zinc-blende SiGe, gallium-for-silicon substitution neighboring a germanium vacancy defect, an ordered alloy, net spin 1 μB at charge 0 and 2 μB at charge -1
functional: HSE06 + one-dimensional multiphonon theory
remark: the same atoms are lower as another defect; the spin is unsure; the carrier changes its orbital on the way; from an extrapolated curve; other routes probably dominate; such values missed their lab check badly, and real capture can be far faster
direct NMP electron capture cross section, 300 K, charge state 0: 2.9e-20 cm²
direct NMP electron capture cross section, 150 K, charge state 0: 3.6e-23 cm²
direct NMP electron capture cross section, 450 K, charge state 0: 5.7e-19 cm²
electron capture coefficient C_n at 300 K by direct multiphonon capture, initial charge state 0: 5.9e-13 cm³/s
thermal activation energy of σ_n near 300 K, electron capture at q = 0: 0.22 eV

antiferrodistortive SrTiO₃, nickel-for-titanium substitution, net spin 0 μB at charge 0 and 1 μB at charge -1
functional: HISS + one-dimensional multiphonon theory with HSE06 coupling
remark: one charge is never the lowest (negative U); the carrier changes its orbital on the way; depends on the cell's size; may include a distortion of the host itself; other routes probably dominate; such values missed their lab check badly, and real capture can be far faster
direct multiphonon-emission cross section for valence-band hole capture at 300 K, q = -1: 7.1e-16 cm²

rutile SnO2 [P42/mnm], N on O's site, net spin 1 μB at charge 0 and 0 μB at charge -1
functional: DD-r2SCAN + one-dimensional multiphonon theory with HSE06 coupling
remark: other routes probably dominate; such values missed their lab check badly, and real capture can be far faster
direct multiphonon-emission cross section for valence-band hole capture at 300 K, q = -1: 1.2e-23 cm²

HfSiO4 [I41/amd], Co on Hf's site, net spin 4 μB at charge -1 and 3 μB at charge -2
functional: HSE06 + one-dimensional multiphonon theory
remark: a real capture probably passes through an excited state; from an extrapolated curve; other routes probably dominate; depends on where the coupling is taken; such values missed their lab check badly, and real capture can be far faster
direct multiphonon-emission cross section for valence-band hole capture at 300 K, q = -2: 2e-19 cm²
direct multiphonon-emission cross section for valence-band hole capture at 150 K, q = -2: 8.2e-20 cm²
direct multiphonon-emission cross section for valence-band hole capture at 450 K, q = -2: 8.3e-19 cm²
C_p (300 K, direct multiphonon capture, defect charge q = -2 before capture): 1.3e-12 cm³/s
local Arrhenius activation energy of the cross-section for capturing a hole at charge -2, near 300 K: 0.07 eV

Si-I, substitutional technetium impurity, net spin 1 μB at charge 0 and 0 μB at charge -1
functional: HSE06 + one-dimensional multiphonon theory
remark: other routes probably dominate; depends on where the coupling is taken; such values missed their lab check badly, and real capture can be far faster
direct NMP electron capture cross section, 300 K, charge state 0: 3.3e-24 cm²
direct NMP electron capture cross section, 450 K, charge state 0: 5.1e-23 cm²
electron capture coefficient C_n at 300 K by direct multiphonon capture, initial charge state 0: 6.7e-17 cm³/s
thermal activation energy of σ_n near 300 K, electron capture at q = 0: 0.15 eV

2H-AlN, magnesium-for-aluminum substitution neighboring the hydrogen interstitial, net spin 1 μB at charge +1 and 0 μB at charge 0
functional: DD-r2SCAN + one-dimensional multiphonon theory with HSE06 coupling
remark: from an extrapolated curve; near or past the s-wave limit, so it only shows fast capture; such values missed their lab check badly, and real capture can be far faster
direct multiphonon-emission cross section for valence-band hole capture at 300 K, q = 0: 1.2e-13 cm²

wurtzite GaN [P6₃mc, hexagonal], beryllium-for-gallium substitution neighboring a calcium-for-gallium substitution, net spin 1 μB at charge -1 and 0 μB at charge -2
functional: HISS + one-dimensional multiphonon theory with HSE06 coupling
remark: the pair isn't bound at some charges; from an extrapolated curve; other routes probably dominate; such values missed their lab check badly, and real capture can be far faster
direct multiphonon-emission cross section for valence-band hole capture at 300 K, q = -2: 7.3e-17 cm²

MgO [Fm-3m], Pd on Mg's site, net spin 1 μB at charge +1 and 2 μB at charge 0
functional: r2SCAN + one-dimensional multiphonon theory with HSE06 coupling
remark: the carrier changes its orbital on the way; from an extrapolated curve; other routes probably dominate; such values missed their lab check badly, and real capture can be far faster
direct multiphonon-emission cross section for valence-band hole capture at 300 K, q = 0: 1.4e-19 cm²

4H-SiC, beryllium-for-silicon substitution neighboring a magnesium-for-silicon substitution, on the hexagonal site of Si and the hexagonal site of Si, net spin 2 μB at charge 0 and 1 μB at charge -1, in a metastable form at charge -1
functional: HISS + one-dimensional multiphonon theory with HSE06 coupling
remark: the spin is unsure; such values missed their lab check badly, and real capture can be far faster
direct multiphonon-emission cross section for valence-band hole capture at 300 K, q = -1: 5.7e-15 cm²

2H-MoS₂, hydrogen interstitial, net spin 1 μB at charge 0 and 0 μB at charge -1
functional: HSE06 + one-dimensional multiphonon theory
remark: from an extrapolated curve; such values missed their lab check badly, and real capture can be far faster
direct NMP electron capture cross section, 300 K, charge state 0: 6e-16 cm²
direct NMP electron capture cross section, 150 K, charge state 0: 9.6e-16 cm²
direct NMP electron capture cross section, 450 K, charge state 0: 4.3e-16 cm²
electron capture coefficient C_n at 300 K by direct multiphonon capture, initial charge state 0: 5.2e-09 cm³/s
thermal activation energy of σ_n near 300 K, electron capture at q = 0: -0.02 eV

wurtzite BeO, fluorine-for-oxygen substitution, net spin 0 μB at charge -1 and 1 μB at charge -2
functional: HSE06 + one-dimensional multiphonon theory
remark: one charge is never the lowest (negative U); such values missed their lab check badly, and real capture can be far faster
direct NMP electron capture cross section, 300 K, charge state -1: 3.9e-24 cm²
direct NMP electron capture cross section, 450 K, charge state -1: 2.6e-22 cm²
electron capture coefficient C_n at 300 K by direct multiphonon capture, initial charge state -1: 6e-17 cm³/s
thermal activation energy of σ_n near 300 K, electron capture at q = -1: 0.28 eV

zinc-blende ZnSe [F-43m], interstitial Se, net spin 1 μB at charge +1 and 0 μB at charge 0
functional: HSE06 + one-dimensional multiphonon theory
remark: from an extrapolated curve; such values missed their lab check badly, and real capture can be far faster
direct multiphonon-emission cross section for valence-band hole capture at 300 K, q = 0: 4.1e-16 cm²
direct multiphonon-emission cross section for valence-band hole capture at 150 K, q = 0: 5.7e-16 cm²
direct multiphonon-emission cross section for valence-band hole capture at 450 K, q = 0: 3.2e-16 cm²
C_p (300 K, direct multiphonon capture, defect charge q = 0 before capture): 5e-09 cm³/s
local Arrhenius activation energy of the cross-section for capturing a hole at charge 0, near 300 K: -0.02 eV

InGaZnO₄ [P2/m, monoclinic], tungsten-for-indium substitution neighboring a zinc vacancy defect, with its cations ordered, on the In site with 6 O neighbours at a mean 2.19 Å, net spin 1 μB at charge +2 and 0 μB at charge +1
functional: HISS + one-dimensional multiphonon theory with HSE06 coupling
remark: such values missed their lab check badly, and real capture can be far faster
direct multiphonon-emission cross section for valence-band hole capture at 300 K, q = +1: 6.3e-19 cm²

bixbyite In2O3 [Ia-3], vacancy of In next to a vacancy of O, on the In site with 6 O neighbours at a mean 2.19 Å, net spin 2 μB at charge +3 and 1 μB at charge +2
functional: DD-r2SCAN + one-dimensional multiphonon theory with HSE06 coupling
remark: the same atoms are lower as another defect; other routes probably dominate; such values missed their lab check badly, and real capture can be far faster
direct NMP electron capture cross section, 300 K, charge state +3: 6.5e-20 cm²

zincite (ZnO), gold-for-zinc substitution, net spin 0 μB at charge +1 and 1 μB at charge 0
functional: HSE06 + one-dimensional multiphonon theory
remark: a lower electronic state was found; one vibration describes it poorly; near or past the s-wave limit, so it only shows fast capture; such values missed their lab check badly, and real capture can be far faster
direct multiphonon-emission cross section for valence-band hole capture at 300 K, q = 0: 3.1e-14 cm²
direct multiphonon-emission cross section for valence-band hole capture at 150 K, q = 0: 4.7e-14 cm²
direct multiphonon-emission cross section for valence-band hole capture at 450 K, q = 0: 2.2e-14 cm²
C_p (300 K, direct multiphonon capture, defect charge q = 0 before capture): 2.7e-07 cm³/s
local Arrhenius activation energy of the cross-section for capturing a hole at charge 0, near 300 K: -0.02 eV

rutile (TiO₂), cobalt-for-titanium substitution, net spin 2 μB at charge +1 and 1 μB at charge 0
functional: HISS + one-dimensional multiphonon theory with HSE06 coupling
remark: one charge is never the lowest (negative U); the same atoms are lower as another defect; a lower electronic state was found; a real capture probably passes through an excited state; depends on the cell's size; the host also self-traps holes; from an extrapolated curve; such values missed their lab check badly, and real capture can be far faster
direct multiphonon-emission cross section for valence-band hole capture at 300 K, q = 0: 4.8e-15 cm²